DFT results

| compound | symmetry | case | theory | remark | result |
|---|---|---|---|---|---|
| isolated Co⁰–Ge⁰ atom pair | - | lowest electronic state found, head-on collision, by centre-of-mass energy | scalar-relativistic PBE0 | not checked against measurements | distance of closest approach (at 1000 eV) 0.547 Å; distance of closest approach (at 3000 eV) 0.3863 Å |
| wurtzite aluminium nitride | - | Al self-interstitial, charge -1 | r2SCAN | such values missed their lab check, which had only other elements | initial-state Al 2p binding-energy shift from the perfect crystal (one atom 0.0 Å from the defect's centre) -2.27 eV; initial-state Al 2p binding-energy shift from the perfect crystal (one atom 2.2 Å from the defect's centre) -0.51 eV; initial-state Al 2p binding-energy shift from the perfect crystal (mean over 2 atoms 2.5 Å from the defect's centre) -0.31 eV; initial-state Al 2p binding-energy shift from the perfect crystal (mean over 2 atoms 2.6 Å from the defect's centre) -0.54 eV; initial-state Al 2p binding-energy shift from the perfect crystal (one atom 2.8 Å from the defect's centre) -0.29 eV; initial-state Al 2p binding-energy shift from the perfect crystal (mean over 2 atoms 3.3 Å from the defect's centre) -0.34 eV |
| amorphous indium gallium zinc oxide with an atomic ratio of In:Ga:Zn = 2:2:1 | - | Zn atom (bonded to 4 O; 2.50 Å from the defect) at interstitial H (charge -1; as a hydroxyl; nearest metals Zn at 2.5 Å, In at 2.7 Å, Zn at 2.7 Å, In at 3.0 Å and Ga at 3.1 Å) | LAK on r2SCAN geometries | such values missed their lab check; a learned potential made the glass; metals trap two of the electrons, and in HSE06 such forms are almost never as stable as charge +1 | quadrupole coupling C_Q of ⁶⁷Zn -13.4 MHz |
| B-ditantalum pentoxide | C2/c, no. 15 | Na interstitial | r2SCAN with HSE06 band edges + a polaron self-interaction correction | a lower state may be missing; the host's gap is unsure | transition level above valence band (+1/0) 4.53 eV; transition level below conduction band (+1/0) 0.21 eV |
| the reaction Rh(CH2CHCH2)3* + H* → Rh(CH2CHCH2)2* + CH3CHCH2* on Al/Rh-terminated RhAl(110) | - | - | harmonic transition-state theory on r2SCAN+rVV10//rev-vdW-DF2 | the same calculation in rev-vdW-DF2 missed its lab check on barriers; the saddle is only one stage's, and another may be higher; DFT didn't follow the whole path | log10 of the forward rate constant in s⁻¹ (200 °C, per site at unit coverages) 2.4; log10 of the forward rate constant in s⁻¹ (300 °C, per site at unit coverages) 4.3; log10 of the forward rate constant in s⁻¹ (400 °C, per site at unit coverages) 5.7; log10 of the backward rate constant in s⁻¹ (300 °C, per site at unit coverages) -16.2 |
| wurtzite GaN with Lu on 8.33% of the cation sites | - | stress-free, one quasi-random Ga44Lu4N48 cell | r2SCAN | not checked against measurements | static permittivity perpendicular to c (at fixed strain) 9.89; static permittivity along c (at fixed strain) 11.20 |
| vacuum-separated ZrO2 (112) slab containing 8 cation planes and constructed from the tetragonal structure (space group P42/nmc) | - | indexed on a 3.6 × 3.6 × 5.2 Å cell, with 4 H2O taken up on each face per 37 Å² cell | one-shot HSE06 on r2SCAN+rVV10 orbitals and geometries | not checked against measurements; it may have no barrier to the lower form; only metastable | energy relative to the bulk monoclinic (P21/c) phase and free H2O at 0 K -16.8 meV per cation |
| ZB gallium monoarsenide | - | Sn–H defect pair (Sn_Ga–H_i), charge 0, C3v symmetry | HSE06 at r2SCAN's lattice | - | bond length H-Sn (at the defect, 64-site cell, one k-point) 1.823 Å |
| bare Ru(0001) | - | bis(cyclopentadienyl)ruthenium adsorbed on a full inhibitor layer of trimethoxy(propyl)silane (bound by Si(nPr)(OMe)3 → SiC6H15O3* + ½ H2; 1.9 per nm²), 1.57 nm² cell | transition-state theory on optB88-vdW//r2SCAN+rVV10 | not checked against measurements; with estimated vibrations | Arrhenius activation energy of molecular desorption (250 °C) 0.75 eV; log10 of the rate constant of molecular desorption in s⁻¹ (150 °C) 7.3; log10 of the rate constant of molecular desorption in s⁻¹ (250 °C) 9.1; log10 of the rate constant of molecular desorption in s⁻¹ (350 °C) 10.2 |
| reaction HMe-amd* → Me-amd* + H* on Ni(111) | - | HMe-amd: N,N'-dimethylacetamidine, Me-amd: N,N'-dimethylacetamidinate | rev-vdW-DF2 | - | N-H distance in the transition state (breaking bond) 1.42 Å; magnitude of the transition state's imaginary frequency (rigid slab) 1107 cm-1; net Bader charge on the adsorbate in the transition state -0.23 e; zero-point correction to the forward barrier -0.19 eV |
| amorphous indium gallium zinc oxide with an atomic ratio of In:Ga:Zn = 2:3:1 | - | Zn atom (bonded to 4 O; 3.60 Å from the defect) at an O vacancy (charge 0; the missing O was bonded to 1 In and 2 Ga; nearest metals Ga at 1.4 Å, Ga at 1.7 Å, In at 2.3 Å, Ga at 3.5 Å and Zn at 3.6 Å) | r2SCAN | such values missed their lab check; a learned potential made the glass | quadrupole coupling C_Q of ⁶⁷Zn 19.0 MHz; field-gradient asymmetry η 0.22 |
| α-Al2O3(0001) (initially bare) at a coverage of 5.1 HBr/nm² | - | 1.37 nm² cell | r2SCAN+rVV10 | from a provisional projection | mean ICOHP of the intact back bonds to Al before the modification (surface O bonded to 1 H of the added atoms) -5.83 eV; mean ICOHP of the intact back bonds to Al after the modification (surface O bonded to 1 H of the added atoms) -3.98 eV |
| HfI4 on clean Co(0001) | - | coverage 1.19 per nm², intact | r2SCAN+rVV10 | - | shortest bond from adsorbate I to surface Co 2.67 Å; shortest bond from adsorbate Hf to surface Co 2.31 Å; largest change in Hf-I bond length on adsorption 0.392 Å |
| the reaction SiH2Cl2* → SiHCl2* + H* on Co/Si-terminated CoSi(100) precovered with 20.5 Co per nm² | - | 1.17 nm² cell | harmonic transition-state theory on rev-vdW-DF2 | this method missed its lab check on clean surfaces' barriers; an adsorbed state may be short-lived; the saddle is mainly another motion than the bond's breaking; further bonds break past the saddle | log10 of the backward rate constant in s⁻¹ (300 °C, per site at unit coverages) -7.3 |
| a Si dangling bond (backed by two Si and one O) near the interface of Al2O3 on Si(001) | - | 0.6 Å into the Si from interface 1, the upper (001) face of Si against Al2O3, total charge 0, reaction: Si• + NH3 → Si-NH2 + H | RPBE | one path at one site in one model; the bonds that change differ from those named; the released atom ends up bonded, not free; not checked against measurements | energy of the transition state relative to the neutral dangling bond alone and NH3 in the gas 1.19 eV; energy of the final state relative to the neutral dangling bond alone and NH3 in the gas 1.08 eV |
| polar orthorhombic (Pca21) ZrO2 with Al on 6.25% of the cation sites and Ta on 6.25% of the cation sites | - | stress-free, one quasi-random Zr28Al2Ta2O64 cell, uniform polarization reversal through the tetragonal structure | r2SCAN+rVV10 | - | volume per cation site (at the transition state) 33.68 Å³; calculated band gap (at the transition state) 4.29 eV |